First-principles data

We ran harmonic transition-state theory on rev-vdW-DF2 on the surface reaction Ti(CH3CH(CH3)O)4(a) → Ti(CH3CH(CH3)O)3(a) + CH3CH(CH3)O(a) on Si-terminated C54-TiSi2(111) with a preadsorbed Cl density of 7.7 nm⁻² (slab cell with a surface area of 1.82 nm²) (remark: this method missed its lab check on clean surfaces' barriers; the surface itself rearranges; an adsorbed state may be short-lived; the layer rearranges into a higher form than its reference, and a lower one may exist; may include a further rebuilding of the surface; may be too fast, as any rise to the separated fragments isn't counted) and found that its log10 of the forward rate constant in s⁻¹ (200 °C) is -1.9, its log10 of the forward rate constant in s⁻¹ (300 °C) is -0.3 and its log10 of the forward rate constant in s⁻¹ (400 °C) is 0.8.
We ran harmonic transition-state theory on RPBE//rev-vdW-DF2 on the surface reaction Ni(CH3)Cl_ads → NiCl_ads + CH3_ads over Ni(111) and found that its log10 of the forward rate constant in s⁻¹ (200 °C) is 7.3, its log10 of the forward rate constant in s⁻¹ (300 °C) is 8.2, its log10 of the forward rate constant in s⁻¹ (400 °C) is 8.9 and its log10 of the backward rate constant in s⁻¹ (300 °C, per site at unit coverages) is 10.5.
When the reaction Ru(cymene)(tmm)* → Ru(cyclo[C(C(CH3)2)CHCHC(CH3)CHCH])(tmm)* + H* on Ru(0001) precovered with 1.9 tmm per nm² (1.59 nm² cell, cymene: p-cymene, tmm: trimethylenemethane) is calculated with harmonic transition-state theory on rev-vdW-DF2 (remark: this method missed its lab check on clean surfaces' barriers; the barrier may be too high, as the path starts above the reactants' lowest state; may be too fast, as any rise to the separated fragments isn't counted), the log10 of the forward rate constant in s⁻¹ (200 °C) is 3.6, the log10 of the forward rate constant in s⁻¹ (300 °C) is 5.0 and the log10 of the forward rate constant in s⁻¹ (400 °C) is 6.1.
We ran harmonic transition-state theory on RPBE//rev-vdW-DF2 on H2O(ads) → OH(ads) + H(ads) on Mo(110) at a N(CH3)2 precoverage of 4.5 nm⁻² (slab cell with a surface area of 1.12 nm²) (remark: the layer rearranges into a higher form than its reference, and a lower one may exist; the reactant is unbound in this method, so this means little) and found that its log10 of the forward rate constant in s⁻¹ (200 °C) is 7.3, its log10 of the forward rate constant in s⁻¹ (300 °C) is 8.1 and its log10 of the forward rate constant in s⁻¹ (400 °C) is 8.7.
We ran harmonic transition-state theory on RPBE//rev-vdW-DF2 on the reaction Ni(tmeda)Cl2* → NiCl2* + tmeda* on Al/Ni-terminated NiAl(110) precovered with 21.9 Ni per nm² (1.64 nm² cell, tmeda: tetramethylethylenediamine) (remark: may include the slab's own magnetism; the program warned about an electronic state; an adsorbed state may be short-lived; the path may rise further; only an estimate, as no saddle converged; may be too fast, as any rise to the separated fragments isn't counted; may be bound too weakly, as this method favours another spin) and found that its log10 of the forward rate constant in s⁻¹ (200 °C) is 13.0, its log10 of the forward rate constant in s⁻¹ (300 °C) is 13.1 and its log10 of the forward rate constant in s⁻¹ (400 °C) is 13.1.
We ran harmonic transition-state theory on optB88-vdW//rev-vdW-DF2 on the reaction Al(C2H5)3Cl* + ZrCp2Cl* → Zr(C2H5)Cp2Cl* + Al(C2H5)2Cl* on Al-terminated D023-ZrAl3(110) (remark: the same calculation in rev-vdW-DF2 missed its lab check on barriers; the path's real top is probably higher; only an estimate, as no saddle converged) and found that its log10 of the forward rate constant in s⁻¹ (200 °C, per site at unit coverages) is 0.8, its log10 of the forward rate constant in s⁻¹ (300 °C, per site at unit coverages) is 2.9, its log10 of the forward rate constant in s⁻¹ (400 °C, per site at unit coverages) is 4.3 and its log10 of the backward rate constant in s⁻¹ (300 °C, per site at unit coverages) is 4.9.
When the reaction HCOOH* → HCOO* + H* on Ir(111) precovered with 3.9 CO per nm² (1.03 nm² cell) is calculated with harmonic transition-state theory on r2SCAN+rVV10//rev-vdW-DF2 (remark: the same calculation in rev-vdW-DF2 missed its lab check on clean surfaces' barriers), the log10 of the forward rate constant in s⁻¹ (200 °C) is 9.3, the log10 of the forward rate constant in s⁻¹ (300 °C) is 10.0, the log10 of the forward rate constant in s⁻¹ (400 °C) is 10.5 and the log10 of the backward rate constant in s⁻¹ (300 °C, per site at unit coverages) is 4.7.
We ran harmonic transition-state theory on rev-vdW-DF2 on the reaction SiH4* → SiH3* + H* on Ni/Si-terminated NiSi(111) precovered with 1.9 dmap per nm² (1.54 nm² cell, dmap: 1-dimethylamino-2-propoxide) (remark: this method missed its lab check on clean surfaces' barriers; an adsorbed state may be short-lived; the layer has a lower arrangement that the search missed) and found that its log10 of the forward rate constant in s⁻¹ (200 °C) is 7.8, its log10 of the forward rate constant in s⁻¹ (300 °C) is 8.6 and its log10 of the forward rate constant in s⁻¹ (400 °C) is 9.2.
We ran harmonic transition-state theory on optB88-vdW//rev-vdW-DF2 on the reaction Rh(MeCp)(chd)* + H* → Rh(chd)* + MeCpH* on Rh(111) precovered with 10.2 H per nm² (1.57 nm² cell, MeCpH: 1-methylcyclopentadiene, chd: 1,3-cyclohexadiene) (remark: the same calculation in rev-vdW-DF2 missed its lab check on clean surfaces' barriers; the path may rise further; the barrier may be too low, as DFT didn't follow the whole path; only an estimate, as no saddle converged; may be too fast, as any rise to the separated fragments isn't counted) and found that its log10 of the forward rate constant in s⁻¹ (200 °C, per site at unit coverages) is 6.4, its log10 of the forward rate constant in s⁻¹ (300 °C, per site at unit coverages) is 7.5 and its log10 of the forward rate constant in s⁻¹ (400 °C, per site at unit coverages) is 8.2.
When the reaction AlCpI* → AlI* + (Cp)* on Al/Cu-terminated η2-CuAl(001) (axes b < c < a) is calculated with harmonic transition-state theory on RPBE//rev-vdW-DF2 (remark: an adsorbate has partly split; the saddle has no imaginary mode on a rigid slab), the log10 of the forward rate constant in s⁻¹ (200 °C) is 4.3, the log10 of the forward rate constant in s⁻¹ (300 °C) is 5.4 and the log10 of the forward rate constant in s⁻¹ (400 °C) is 6.1.
When Al(CH3CH(CH2)CH3)3(ads) + CuCl(ads) → Al(CH3CH(CH2)CH3)3Cl(ads) + Cu(ads) on θ-CuAl2(101) with mixed Al/Cu termination is calculated with harmonic transition-state theory on optB88-vdW//rev-vdW-DF2 (remark: the same calculation in rev-vdW-DF2 missed its lab check on barriers; only an estimate, as no saddle converged), the log10 of the forward rate constant in s⁻¹ (200 °C, per site at unit coverages) is 7.0, the log10 of the forward rate constant in s⁻¹ (300 °C, per site at unit coverages) is 7.9, the log10 of the forward rate constant in s⁻¹ (400 °C, per site at unit coverages) is 8.5 and the log10 of the backward rate constant in s⁻¹ (300 °C, per site at unit coverages) is 8.4.
We ran harmonic transition-state theory on rev-vdW-DF2 on SiH3CH3* → SiH2CH3* + H* on Si-terminated Mo3Si(110) with 17.7 Si/nm² preadsorbed (slab cell with a surface area of 1.35 nm²) (remark: this method missed its lab check on clean surfaces' barriers; the search may have missed a lower arrangement of the layer) and found that its log10 of the forward rate constant in s⁻¹ (200 °C) is 4.2, its log10 of the forward rate constant in s⁻¹ (300 °C) is 5.5, its log10 of the forward rate constant in s⁻¹ (400 °C) is 6.3 and its log10 of the reaction probability per collision from the gas (300 °C) is -5.9.
We ran harmonic transition-state theory on optB88-vdW//rev-vdW-DF2 on SiBr3CH3* dissociation to SiBr2CH3* and Br* on Mo/Si-terminated t-MoSi2(110) (remark: the same calculation in rev-vdW-DF2 missed its lab check on barriers; further bonds break past the saddle) and found that its log10 of the forward rate constant in s⁻¹ (200 °C) is 8.4, its log10 of the forward rate constant in s⁻¹ (300 °C) is 9.2, its log10 of the forward rate constant in s⁻¹ (400 °C) is 9.7, its log10 of the backward rate constant in s⁻¹ (300 °C, per site at unit coverages) is 4.7 and its log10 of the reaction probability per collision from the gas (300 °C) is 0.0.
We ran harmonic transition-state theory on optB88-vdW//rev-vdW-DF2 on the Mo(NH2)Br4(a) + H(a) → Mo(NH2)Br3(a) + HBr(a) step on a β-Mo2N(001) slab with both Mo and N in the terminating layer (remark: the same calculation in rev-vdW-DF2 missed its lab check on barriers; the path's real top is probably higher; only an estimate, as no saddle converged) and found that its log10 of the forward rate constant in s⁻¹ (200 °C, per site at unit coverages) is -10.4, its log10 of the forward rate constant in s⁻¹ (300 °C, per site at unit coverages) is -6.1, its log10 of the forward rate constant in s⁻¹ (400 °C, per site at unit coverages) is -3.0 and its log10 of the backward rate constant in s⁻¹ (300 °C, per site at unit coverages) is 4.4.
We ran harmonic transition-state theory on rev-vdW-DF2 on the reaction SiCl4* → SiCl3* + Cl* on Si-terminated CoSi2(111) precovered with 2.7 Me-amd per nm² (1.49 nm² cell, Me-amd: N,N'-dimethylacetamidinate) (remark: this method missed its lab check on clean surfaces' barriers; the layer has a lower arrangement that the search missed; the barrier may be too low, as DFT didn't follow the whole path; may be too fast, as any rise to the separated fragments isn't counted) and found that its log10 of the forward rate constant in s⁻¹ (200 °C) is 6.7, its log10 of the forward rate constant in s⁻¹ (300 °C) is 7.9, its log10 of the forward rate constant in s⁻¹ (400 °C) is 8.8 and its log10 of the reaction probability per collision from the gas (300 °C, if the layer doesn't block it) is -1.3.
When the reaction Al(iPr-amd)(CH3)* → Al(CH3)* + iPr-amd* on Co(0001) (iPr-amd: N,N'-diisopropylacetamidinate) is calculated with harmonic transition-state theory on rev-vdW-DF2 (remark: this method missed its lab check on barriers), the log10 of the forward rate constant in s⁻¹ (200 °C) is 7.1, the log10 of the forward rate constant in s⁻¹ (300 °C) is 8.0, the log10 of the forward rate constant in s⁻¹ (400 °C) is 8.7 and the log10 of the backward rate constant in s⁻¹ (300 °C, per site at unit coverages) is 8.7.
When the decomposition of adsorbed CHOH to adsorbed HCO and adsorbed H on silicon-terminated HfSi(210) (indexed with b < c < a) is calculated with harmonic transition-state theory on rev-vdW-DF2 (remark: this method missed its lab check on barriers), the log10 of the forward rate constant in s⁻¹ (200 °C) is 6.5, the log10 of the forward rate constant in s⁻¹ (300 °C) is 7.7, the log10 of the forward rate constant in s⁻¹ (400 °C) is 8.4 and the log10 of the backward rate constant in s⁻¹ (300 °C, per site at unit coverages) is 2.1.
When the surface step H2* → 2 H* over Al-terminated Al3Ti(110) carrying 8.6 I per nm² (slab cell with a surface area of 1.4 nm²) is calculated with harmonic transition-state theory on RPBE//rev-vdW-DF2 (remark: the surface itself rearranges; the layer rearranges into a lower form than its reference; the layer has a lower arrangement that the search missed; counts from the reactant's rearranged layer; the top may be too high, as its layer is in a higher form than the reactant's; the search may have missed a lower arrangement of the layer; may include a further rebuilding of the surface; a lower path may have been missed; DFT didn't follow the whole path), the log10 of the forward rate constant in s⁻¹ (200 °C) is -6.9, the log10 of the forward rate constant in s⁻¹ (300 °C) is -4.0 and the log10 of the forward rate constant in s⁻¹ (400 °C) is -2.0.
We ran harmonic transition-state theory on rev-vdW-DF2 on the elementary step AlH(CH3)2* → Al(CH3)2* + H* on the Al termination of Al3Ta(110) at 5.7 nm⁻² I precoverage (slab cell with a surface area of 1.4 nm²) (remark: this method missed its lab check on clean surfaces' barriers; an adsorbed state may be short-lived) and found that its log10 of the forward rate constant in s⁻¹ (200 °C) is 8.8, its log10 of the forward rate constant in s⁻¹ (300 °C) is 9.4, its log10 of the forward rate constant in s⁻¹ (400 °C) is 9.8 and its log10 of the backward rate constant in s⁻¹ (300 °C, per site at unit coverages) is 5.2.
We ran harmonic transition-state theory on rev-vdW-DF2 on the reaction Ni(CH2CHCH2)2* → Ni(CH2CHCH2)(CH2CCH2)* + H* on Ni-terminated δ-Ni2Si(100) (axes b < a < c) precovered with 7.6 H per nm² (slab cell with a surface area of 1.05 nm²) (remark: this method missed its lab check on clean surfaces' barriers; the layer rearranges into a higher form than its reference, and a lower one may exist; the barrier may be too low, as DFT didn't follow the whole path; may be too fast, as any rise to the separated fragments isn't counted) and found that its log10 of the forward rate constant in s⁻¹ (200 °C) is 3.7, its log10 of the forward rate constant in s⁻¹ (300 °C) is 5.3, its log10 of the forward rate constant in s⁻¹ (400 °C) is 6.5 and its log10 of the reaction probability per collision from the gas (300 °C, if the layer doesn't block it) is 0.0.
We ran harmonic transition-state theory on r2SCAN+rVV10//rev-vdW-DF2 on the reaction Sc(Me-amd)Cp2* → ScCp2* + Me-amd* on Al/Sc-terminated Al3Sc(111) precovered with 2.0 Me-amd per nm² (2.03 nm² cell, Me-amd: N,N'-dimethylacetamidinate) (remark: the same calculation in rev-vdW-DF2 missed its lab check on clean surfaces' barriers; may be too fast, as any rise to the separated fragments isn't counted) and found that its log10 of the forward rate constant in s⁻¹ (200 °C) is -19.1, its log10 of the forward rate constant in s⁻¹ (300 °C) is -14.2, its log10 of the forward rate constant in s⁻¹ (400 °C) is -10.7 and its log10 of the reaction probability per collision from the gas (300 °C, if the layer doesn't block it) is -25.4.
When CHCHC* → CHC* + CH* on the (110) face of CsCl-type RuSi, Ru/Si-terminated, with an Si precoverage of 14.4 per nm² (slab cell with a surface area of 0.97 nm²) is calculated with harmonic transition-state theory on RPBE//rev-vdW-DF2 (remark: the barrier may be far too high, as the path may not begin at the reactant's lowest pose; the surface itself rearranges), the log10 of the forward rate constant in s⁻¹ (200 °C) is -8.5, the log10 of the forward rate constant in s⁻¹ (300 °C) is -4.7 and the log10 of the forward rate constant in s⁻¹ (400 °C) is -2.0.
We ran harmonic transition-state theory on optB88-vdW//rev-vdW-DF2 on the reaction Hf(N(CH3)2)4(NH2)* → Hf(N(CH3)2)4(NH)* + H* on Hf/N-terminated HfN(100) (remark: the same calculation in rev-vdW-DF2 missed its lab check on barriers) and found that its log10 of the forward rate constant in s⁻¹ (200 °C) is 2.3, its log10 of the forward rate constant in s⁻¹ (300 °C) is 4.1, its log10 of the forward rate constant in s⁻¹ (400 °C) is 5.5 and its log10 of the backward rate constant in s⁻¹ (300 °C, per site at unit coverages) is -4.0.
We ran harmonic transition-state theory on rev-vdW-DF2 on Zr(CH3O)(CH3)* → Zr(CH3O)* + CH3* on the Si-terminated ZrSi2(021) surface (c < a < b) (remark: this method missed its lab check on barriers) and found that its log10 of the forward rate constant in s⁻¹ (200 °C) is 9.9, its log10 of the forward rate constant in s⁻¹ (300 °C) is 10.4, its log10 of the forward rate constant in s⁻¹ (400 °C) is 10.8 and its log10 of the backward rate constant in s⁻¹ (300 °C, per site at unit coverages) is 4.0.
When AlF2* → AlF* + F* on the Al-terminated Ni2Al3(10-11) surface is calculated with harmonic transition-state theory on r2SCAN+rVV10//rev-vdW-DF2 (remark: the same calculation in rev-vdW-DF2 missed its lab check on barriers), the log10 of the forward rate constant in s⁻¹ (200 °C) is 8.1, the log10 of the forward rate constant in s⁻¹ (300 °C) is 8.9, the log10 of the forward rate constant in s⁻¹ (400 °C) is 9.4 and the log10 of the backward rate constant in s⁻¹ (300 °C, per site at unit coverages) is 6.4.
When the reaction Al(C2H5)3* → Al(C2H5)2* + C2H5* on Al/Rh-terminated RhAl(110) precovered with 9.9 F per nm² (1.01 nm² cell) is calculated with harmonic transition-state theory on rev-vdW-DF2 (remark: this method missed its lab check on clean surfaces' barriers; the surface itself rearranges; the layer rearranges into a lower form than its reference; it may split as it lands; the layer has a lower arrangement that the search missed; counts from the reactant's rearranged layer; the top may be too high, as its layer is in a higher form than the reactant's; the search may have missed a lower arrangement of the layer; may include a further rebuilding of the surface; may be too fast, as any rise to the separated fragments isn't counted), the log10 of the forward rate constant in s⁻¹ (200 °C) is 11.2, the log10 of the forward rate constant in s⁻¹ (300 °C) is 11.4 and the log10 of the forward rate constant in s⁻¹ (400 °C) is 11.5.
We ran harmonic transition-state theory on r2SCAN+rVV10//rev-vdW-DF2 on the dissociation step *CH2NH2 → *CH2 + *NH2 on the (0001) facet of Ti5Si3 terminated by both Si and Ti (remark: the same calculation in rev-vdW-DF2 missed its lab check on barriers; run without spin, with rev-vdW-DF2's change with spin added; the program warned about an electronic state) and found that its log10 of the forward rate constant in s⁻¹ (200 °C) is 6.4, its log10 of the forward rate constant in s⁻¹ (300 °C) is 7.7, its log10 of the forward rate constant in s⁻¹ (400 °C) is 8.6 and its log10 of the backward rate constant in s⁻¹ (300 °C, per site at unit coverages) is -2.3.
When Si3H8* → SiH3SiH2* + SiH3* on NbSi2(10-12) with Si termination and a CH3 precoverage of 7.8 per nm² (slab cell with a surface area of 1.53 nm²) is calculated with harmonic transition-state theory on RPBE//rev-vdW-DF2 (remark: the surface itself rearranges; it may split as it lands; the saddle has no imaginary mode on a rigid slab; the layer rearranges into a higher form than its reference, and a lower one may exist; may include a further rebuilding of the surface; further bonds break past the saddle; the reactant is unbound in this method, so this means little), the log10 of the forward rate constant in s⁻¹ (200 °C) is -11.6, the log10 of the forward rate constant in s⁻¹ (300 °C) is -7.9 and the log10 of the forward rate constant in s⁻¹ (400 °C) is -5.2.
When the reaction AlH(CH3)2* → AlH(CH3)* + CH3* on Al-terminated RuAl(100) precovered with 2.5 acac per nm² (1.61 nm² cell, acac: acetylacetonate) is calculated with harmonic transition-state theory on r2SCAN+rVV10//rev-vdW-DF2 (remark: the same calculation in rev-vdW-DF2 missed its lab check on clean surfaces' barriers; the layer rearranges into a higher form than its reference, and a lower one may exist), the log10 of the forward rate constant in s⁻¹ (200 °C) is -1.0, the log10 of the forward rate constant in s⁻¹ (300 °C) is 1.4, the log10 of the forward rate constant in s⁻¹ (400 °C) is 3.1, the log10 of the backward rate constant in s⁻¹ (300 °C, per site at unit coverages) is -4.4 and the log10 of the reaction probability per collision from the gas (300 °C, if the layer doesn't block it) is -1.2.
When the reaction CH3C(O)CHC(CH2)O* → CH3C(O)CHCCH2* + O* on Si-terminated IrSi(011) (axes b < a < c) precovered with 2.5 OH per nm² (slab cell with a surface area of 1.57 nm²) is calculated with harmonic transition-state theory on optB88-vdW//rev-vdW-DF2 (remark: the same calculation in rev-vdW-DF2 missed its lab check on clean surfaces' barriers), the log10 of the forward rate constant in s⁻¹ (200 °C) is 2.9, the log10 of the forward rate constant in s⁻¹ (300 °C) is 4.9, the log10 of the forward rate constant in s⁻¹ (400 °C) is 6.3 and the log10 of the backward rate constant in s⁻¹ (300 °C, per site at unit coverages) is 10.3.
When the reaction SiH2I2* → SiH2I* + I* on Co/Si-terminated CoSi(100) precovered with 5.1 I per nm² (1.17 nm² cell) is calculated with harmonic transition-state theory on optB88-vdW//rev-vdW-DF2 (remark: the same calculation in rev-vdW-DF2 missed its lab check on clean surfaces' barriers; it may split as it lands; the layer rearranges into a higher form than its reference, and a lower one may exist; the search may have missed a lower arrangement of the layer; only an estimate, as no saddle converged), the log10 of the forward rate constant in s⁻¹ (200 °C) is -3.7, the log10 of the forward rate constant in s⁻¹ (300 °C) is -1.0 and the log10 of the forward rate constant in s⁻¹ (400 °C) is 0.8.